gas-phase dissociation GeMe2F2⁺ → GeMeF2 + CH3⁺
functional: ωB97M-V//ωB97X-D3(BJ)
remark: not checked against measurements
reaction energy for dissociation at 0 K: 2.69 eV

gas-phase dissociation BH(OMe)⁺ → BH⁺ + OCH3
functional: ωB97M-V//ωB97X-D3(BJ)
remark: not checked against measurements
reaction energy for dissociation at 0 K: 8.52 eV

gas-phase dissociation AlCl2(NMe3)⁺ → AlCl2 + NMe3⁺
functional: ωB97M-V//ωB97X-D3(BJ)
remark: not checked against measurements
reaction energy for dissociation at 0 K: 3.44 eV

SiH2Cl⁺ formation from gaseous SiH2Cl2⁺ by neutral loss of Cl
functional: ωB97M-V//ωB97X-D3(BJ)
remark: not checked against measurements
reaction energy for dissociation at 0 K: 1.30 eV

the gas-phase dissociation SiH3(NH2)⁺ → SiH2(NH2) + H⁺
functional: ωB97M-V//ωB97X-D3(BJ)
remark: not checked against measurements
reaction energy for dissociation at 0 K: 7.84 eV

the gas-phase dissociation SnCl2(OH)⁻ → SnCl(OH)⁻ + Cl
functional: ωB97M-V//ωB97X-D3(BJ)
remark: not checked against measurements
reaction energy for dissociation at 0 K: 4.54 eV

SiH(C2H4) + H⁺ dissociation channel of isolated SiH2(C2H4)⁺
functional: ωB97M-V//ωB97X-D3(BJ)
remark: not checked against measurements
reaction energy for dissociation at 0 K: 8.99 eV

the gas-phase dissociation PH2(NCO)⁺ → PH2 + NCO⁺
functional: ωB97M-V//ωB97X-D3(BJ)
remark: not checked against measurements
reaction energy for dissociation at 0 K: 5.95 eV